DFT results

Task: estimate the DFT-HSE06 result for the Cu_{i} defect in baddeleyite-type HfO2 (total magnetic moment 0 μB for q = +1 and 1 μB for q = 0) (remark: one charge is never the lowest (negative U); such values missed their lab check).
Answer: lattice relaxation energy in charge state +1, starting from the relaxed structure of charge state 0 1.25 eV, mean number of phonons emitted (Huang–Rhys factor) on relaxing in charge state +1 from the charge 0 geometry 35, effective vibrational quantum ħΩ at charge +1 along the generalized coordinate Q between charge states +1 and 0 31 meV and effective vibrational quantum ħΩ at charge 0 along the generalized coordinate Q between charge states +1 and 0 28 meV

Task: estimate the LAK on r2SCAN geometries result for an O atom (bonded to 3 In and 1 Zn; 3.21 Å from the defect) at an O vacancy (charge 0; the missing O was bonded to 3 In and 1 Zn; nearest metals In at 1.8 Å, Zn at 1.8 Å, In at 2.5 Å, In at 3.1 Å and Zn at 3.6 Å) in a-In–Ga–Zn–O with cation ratio In:Ga:Zn = 4:2:3 (remark: such values missed their lab check; a learned potential made the glass).
Answer: nuclear quadrupole coupling constant C_Q of ¹⁷O -2.71 MHz

Q: What does r2SCAN+rVV10 give for a top Hf atom (originally bonded to 6 F) carrying 1 py (py = pyridine) on amorphous-state HfF4 (1.39 nm² slab cell) (remark: one site of one small amorphous model)?
A: The Bader atomic charge of Hf is 2.87 e, the Q_Bader(ligands, total) is 0.16 e, the displacement of the Hf atom away from the surface is 0.01 Å, the minimum bond length of the Hf atom to the surface is 2.10 Å and the residual coordination number of the Hf atom to the surface is 4.

Q: What does ωB97M-V//ωB97X-D3(BJ) give for the gas-phase dissociation BMeEt → BMe + C2H5 (remark: not checked against measurements)?
A: The ΔE_diss(0 K) is 2.96 eV.

Q: What does r2SCAN-D4//ωB97X-D3(BJ) give for the gas-phase dissociative ionization e⁻ + Zn(vinyl)2 → Zn(vinyl) + C2H3⁺ + 2 e⁻ (remark: not checked against measurements)?
A: The 0 K thermochemical threshold energy is 12.03 eV.

Q: What does r2SCAN + SOC + Boltzmann transport with a constant mean free path give for Ti2Cd (space group I4/mmm) (r2SCAN structure) (remark: the same calculation in r2SCAN missed its lab check; a component's sign depends on the scattering that is assumed)?
A: The 295 K ordinary Hall coeff. (low field, B along a, − for electrons, + for holes) is 8.03 ×10⁻¹⁰ m³/C, the ordinary Hall coefficient R0 in the low-field limit (T = 295 K, H ∥ c, negative for electrons) is -6.90 ×10⁻¹⁰ m³/C and the orientationally averaged weak-field ordinary Hall coefficient at 295 K is 3.05 ×10⁻¹⁰ m³/C.

Q: What does DFT-r2SCAN give for an O atom (bonded to 2 In, 1 Ga and 1 Zn; 2.95 Å from the defect) at interstitial H (charge -1; as H on metal; nearest metals In at 1.8 Å, In at 1.9 Å, Ga at 2.8 Å, In at 3.4 Å and Ga at 3.5 Å) in amorphous In-Ga-Zn oxide (In:Ga:Zn = 2:1:1) (remark: not checked against measurements; a learned potential made the glass; usually not the lowest form at this charge; without the cell's charged background, about 0.2 eV higher per unit of positive charge; with the core hole its sign may differ)?
A: The O 1s XPS binding energy shift (initial-state approximation) referenced to the mean of all O sites in the defect-free film is 0.49 eV and the initial-state oxygen 1s core-electron binding energy minus that of the same atom without the defect is 0.09 eV.

Task: estimate the HISS + one-dimensional multiphonon theory with HSE06 coupling result for the H_{i} defect in monoclinic ZrO2 (spin magnetic moments of 1 and 0 μB in charge states 0 and -1, respectively, metastable in charge state -1) (remark: one charge is never the lowest (negative U); a lower electronic state was found; near or past the s-wave limit, so it only shows fast capture; such values missed their lab check badly, and real capture can be far faster).
Answer: direct multiphonon electron capture cross-section at 300 K, charge state 0 5.6e-16 cm²

Task: estimate the transition-state theory on HSE06-D3(BJ)//r2SCAN+rVV10 result for tetrakis(ethylmethylamido)hafnium adsorbed on amorphous Ta2O5 with 4.7 OH/nm² (in-plane cell area 1.27 nm²) (remark: not checked against measurements; crowded by its periodic images; one patch of a glass that a learned potential made; the slab has a lower form).
Answer: Arrhenius desorption activation energy of the intact molecule at 250 °C 2.09 eV, lg(k_des/s⁻¹), molecular desorption, T = 150 °C -2.7, lg(k_des/s⁻¹), molecular desorption, T = 250 °C 2.1, lg(k_des/s⁻¹), molecular desorption, T = 350 °C 5.3 and lg(k_des/s⁻¹), molecular desorption, T = 450 °C 7.6

Q: What does ωB97M-V//ωB97X-D3(BJ) give for the gas-phase dissociative electron attachment e⁻ + SiEtCl2 → SiCl2⁻ + C2H5 (remark: not checked against measurements)?
A: The 0 K thermochemical threshold energy is 0.68 eV.

Q: What does DFT-r2SCAN give for Ru (space group P63/mmc) ([0001] tensile deformation with full transverse and shear relaxation)?
A: The true stress at 1% elongation is 5.74 GPa, the true stress at 2.5% elongation is 13.9 GPa and the true stress at 5% elongation is 25.9 GPa.

Q: What does DFT-r2SCAN give for polar Pca2₁ HfO2 containing Al on 12.5% of cation sites together with compensating O-site vacancies on 3.12% of O sites (stress-free, Hf28Al4O62 SQS supercell, one configuration) (remark: not checked against measurements; a more distorted form of the stress-free polar phase is lower)?
A: The direction-averaged optical permittivity is 4.46.

Q: What does DFT-r2SCAN give for an O atom (bonded to 3 In and 1 Zn; 3.97 Å from the defect) at an O vacancy holding two H (charge +2; as one H on metal and a hydroxyl; the missing O was bonded to 2 In, 1 Ga and 1 Zn; nearest metals In at 1.6 Å, Ga at 2.4 Å, In at 2.5 Å, Zn at 2.8 Å and In at 3.7 Å) in a-In–Ga–Zn–O with cation ratio In:Ga:Zn = 4:1:1 (remark: such values missed their lab check; a learned potential made the glass; the sign means little, as η is near 1)?
A: The nuclear quadrupole coupling constant C_Q of ¹⁷O is 3.11 MHz and the η (EFG) is 0.94.

Q: What does ωB97M-V//r2SCAN+rVV10 give for the reaction O-Hf(C5H5)2Cl* + H2O → O-Hf(C5H5)2(OH)* + HCl (co-reactant's ligand exchange; following O-H* + HfCp2Cl2 → O-Hf(C5H5)2Cl* + HCl; the grafted Hf is bonded to one O of the surface) on SiO2(101) surface (α-cristobalite) bearing 4.9 OH/nm² as single silanols (in-plane supercell area 1.63 nm²) (remark: r2SCAN+rVV10 missed its lab check on barriers; a higher saddle may lie on the way)?
A: The Ea from the adsorbed state is 1.32 eV, the ETS − E(separated reactants) is 0.69 eV, the reverse reaction barrier measured from an intermediate is 0.43 eV and the energetic span of the reaction path, desorption included (largest rise from any state to a later one) is 1.32 eV.

Task: estimate the DFT-r2SCAN result for an extra O atom in amorphous Ta4N (mean over cells, most stable site half filled in equilibrium with ideal triplet O2 gas) (remark: not checked against measurements; a most stable site has a host atom moved to another place, and a lower one may have been missed; a learned potential made the glass).
Answer: log₁₀(p/bar) of the gas at 25 °C -137.3, log₁₀(p/bar) of the gas at 100 °C -107.8 and log₁₀(p/bar) of the gas at 400 °C -55.6

Task: estimate the r2SCAN-D4//ωB97X-D3(BJ) result for the gas-phase ion-pair formation e⁻ + SnCl2(NMe2) → SnCl2⁻ + NMe2⁺ + e⁻ (remark: not checked against measurements; a ground state's spin is unsure; the ion is taken intact, though it has a lower isomer).
Answer: 0 K thermochemical threshold energy 8.05 eV